Simulation summary

Formula, Space group, System, Method, Remark, Result
BC* on Ir(111), -, -, rev-vdW-DF2, -, shortest B–Ir bond length between adsorbate and surface 2.05 Å; shortest C–Ir bond length between adsorbate and surface 1.97 Å; d(B–C) in the adsorbate 1.53 Å
Sc_Al–Sc_Al complex at the 180° (21-30) DW in wurtzite-phase AlN, -, "an IDB* with a kink every 2½ cells, whose step moves those kinks, charge 0, defect at (0.333, 0.667, 0) and (-0.333, 0.333, -0.5) of the non-polar parent's cell, one defect per 82 Å² of wall", PBEsol on r2SCAN+rVV10 geometries, not checked against measurements, domain-wall binding energy of the defect (positive = bound) 0.136 eV; absolute difference in defect energy between the two domains 0.000 eV
reaction Ni(CH2CHCH2)(Cp)* + H* → Ni(Cp)* + CH3CHCH2* on Al/Ni-terminated NiAl(110), -, -, harmonic transition-state theory on RPBE//rev-vdW-DF2, "the path may rise further; only an estimate, as no saddle converged", "log10(k_f/s⁻¹) at 200 °C, per site at unit coverages 0.8; log10(k_f/s⁻¹) at 300 °C, per site at unit coverages 2.7; log10(k_f/s⁻¹) at 400 °C, per site at unit coverages 4.0; log10 of the backward rate constant in site⁻¹ s⁻¹ at 300 °C and unit coverages -5.4"
YAG (Y3Al5O12), Ia-3d, Si on O's site, HSE, the host's gap may be too narrow, E(4+/2+) - E_VBM 3.80 eV; E_CBM - E(4+/2+) 2.49 eV; E(2+/0) - E_VBM 4.50 eV; E_CBM - E(2+/0) 1.79 eV; E(0/2−) - E_VBM 5.25 eV; E_CBM - E(0/2−) 1.05 eV
solid Ga2(NEt2)2(tBu)2H2, -, "molecular crystal, space group P21/c, 2 formula units per primitive cell", rev-vdW-DF2, -, mass per unit volume 1.301 g/cm^3; unit cell dimension along the unique axis 11.393 Å
β-Ga2O3, C2/m, "W on Ga's site, octahedral Ga site, charge +3, no free-carrier scattering, 1e20 defects/cm³, averaged over directions", HSE06 (partly with r2SCAN force constants) + T-matrix and Boltzmann transport, the same calculation in r2SCAN missed its lab check on dopants that give free carriers; the defect's scattering is probably a little low; the change in the bonds probably reaches beyond the atoms calculated, "lattice thermal conductivity (T = 300 K, boundary mean free path Λ_b = 20 nm) 4.28 W/m·K; lattice thermal conductivity (T = 300 K, boundary mean free path Λ_b = 100 nm) 5.80 W/m·K; lattice thermal conductivity (T = 300 K, boundary mean free path Λ_b = 1000 nm) 7.72 W/m·K"
amorphous SiO2 with 4.1 OH per 100 Å² of surface, -, "reaction O-H* + Hf(OiPr)4 → O-Hf(OiPr)3* + iPrOH (Hf(OiPr)4 = tetraisopropoxohafnium), 1.45 nm² cell", r2SCAN+rVV10, one patch of a glass that a learned potential made; the slab has a lower form, Hf–O bond length of the newly formed bond in the product 1.96 Å
gas-phase oxidative addition Rh(C2H4)(acac) + NH3 → RhH(C2H4)(acac)(NH2), -, acac: acetylacetonate, PBE0-D3(BJ)//ωB97X-D3(BJ), the same calculation in ωB97M-V missed its lab check on activation energies, "ΔH‡ (298 K, singlet path, vs. separated reactants) -0.3 kJ mol⁻¹"
amorphous oxide with a metal composition of In:Ga:Zn = 4:2:3, -, "O atom (neighbours Ga at 2.03 Å (which has 5 O), In at 2.07 Å (5 O), In at 2.16 Å (5 O)), defect-free, quenched sample 2, 1 eV broadening, energy scale calibrated to ZnO's measured peak", r2SCAN with a full core hole, such values missed their lab check; a learned potential made the glass, X-ray absorption onset E_onset at the O K edge (0.25 Mb criterion) 531.08 eV; centroid energy of the O K-edge absorption spectrum between 528 and 548 eV 538.39 eV; photon energy of the 1st of 5 absorption maxima at the oxygen K edge 533.1 eV; energy of the 2nd of 5 maxima in the oxygen K-edge X-ray absorption spectrum 534.7 eV; energy position of peak 3 of 5 in the O K-edge absorption spectrum 537.4 eV; O K-edge NEXAFS peak position (4th of 5) 538.8 eV
an N vacancy near the interface of SiO2 on Si3N4, -, "0.7 Å into the amorphous Si3N4 from interface 1, at a site bonded to 3 Si", HSE, one site in one model; the defect moves or rebonds away from this site; this method missed its lab check, "trap energy E_T − E_V for the +1/-1 transition, with respect to the a-Si3N4 valence band 3.11 eV; E_CBM(a-Si3N4) − ε(+1/-1) 1.33 eV; trap energy E_T − E_V for the +1/-1 transition, with respect to the a-SiO2 valence band 5.53 eV; E_CBM(a-SiO2) − ε(+1/-1) 1.94 eV"
product complex of the gas-phase protolysis Rh(Me-amd)(CO)2 + HCl → RhCl(CO)2 + HMe-amd, -, "singlet; HMe-amd: N,N'-dimethylacetamidine, Me-amd: N,N'-dimethylacetamidinate", PW6B95-D3(BJ)//ωB97X-D3(BJ), not checked against measurements, enthalpy change from the free reactants at 298 K -131.4 kJ mol⁻¹
HfCl3(OCH2CF3) → HfCl2(OCH2CF3) + Cl (gas phase), -, -, ωB97M-V//ωB97X-D3(BJ), not checked against measurements, dissociation energy at 0 K 5.28 eV